{"formula": "Ga2Sr3P4", "sg": "C2/c", "case": "Si(Ga), in the growth limit that most favours this defect", "xc": "r2SCAN with HSE06 band edges", "E_form (E_F at midgap) [eV]": 0.54}